Computed values

DFT (r2SCAN) run on cubic LiPdIn2 (space group Fm-3m) (remark: not checked against measurements) finished: product of bulk resistivity and electron mean free path, ρ₀λ, for constant mean free path = 12.1 ×10⁻¹⁶ Ω m²
harmonic transition-state theory on optB88-vdW//rev-vdW-DF2 run on dissociation step *CH2OH → *CH2 + *OH on the (111) facet of Rh (remark: the same calculation in rev-vdW-DF2 missed its lab check on barriers) finished: log10(k_f/s⁻¹) at 200 °C = 4.1, log10(k_f/s⁻¹) at 300 °C = 5.7, log10(k_f/s⁻¹) at 400 °C = 6.8, log10 of the site-normalized backward rate constant in s⁻¹ at unit coverages, 300 °C = 2.9
harmonic transition-state theory on rev-vdW-DF2 run on c-[CCH(O)CH2CH2CHCH]* + O* → c-[CCH(O)CH2CHCHCH]* + OH* on Ru(10-11) (remark: this method missed its lab check on barriers) finished: log10 of the forward rate constant in site⁻¹ s⁻¹ at 200 °C and unit coverages = -1.5, log10 of the forward rate constant in site⁻¹ s⁻¹ at 300 °C and unit coverages = 1.1, log10 of the forward rate constant in site⁻¹ s⁻¹ at 400 °C and unit coverages = 2.9, log10 of the site-normalized backward rate constant in s⁻¹ at unit coverages, 300 °C = 1.8
rev-vdW-DF2//r²SCAN+rVV10 run on CF3COOH adsorbate on dimerized Si0.5Ge0.5(100), 2×1 reconstruction, every dimer atom carrying exactly one H, coverage 0.82 per nm², reacted: C2H2O2F3 (with H from the surface, on Si) (remark: not checked against measurements; one random arrangement of the alloy; other products may be lower) finished: reactive adsorption energy E_ads vs. gas-phase adsorbate (more negative = stronger binding) = -1.38 eV
CCSD(T)//ωB97X-D3(BJ) run on gaseous BiO, name: bismuth monoxide (remark: not checked against measurements) finished: first vertical ionization energy = 7.94 eV, adiabatic ionization potential = 8.03 eV, vertical electron affinity EA_v = 1.01 eV, EA_ad = 1.18 eV, anion VDE = 1.11 eV
hybrid DFT (HSE06) run on a Si dangling bond (backed by three O) with added F near the interface of SiO2 on the polar faces of 4H-SiC, 4.6 Å into the amorphous SiO2 from interface 1, the Si face, (0001), of 4H-SiC against SiO2 (remark: one site in one model; shallow levels aren't counted; a lower structure may be missing) finished: energetically favoured defect charge q throughout the energy gap of 4H-SiC = 0.00 e
DFT (r2SCAN) run on interstitial H in amorphous In-Ga-Zn-O with an In:Ga:Zn atomic ratio of 1:3:2, 168-atom supercell, sample 2 (remark: a learned potential made the glass; the activation energy is too high, to judge by measurements) finished: long-range migration barrier from the lowest-energy site, charge state +1 = 1.33 eV
rev-vdW-DF2//r²SCAN+rVV10 run on AlMe2Cl adsorbed on β-Si3N4(0001) with 6.0 NH2 and 6.0 NH per nm², molecular adsorbate, areal density 0.67 nm⁻² (remark: not checked against measurements; counts from the monomer, though the vapour can be largely dimers) finished: ΔE_ads (negative means binding) = -1.60 eV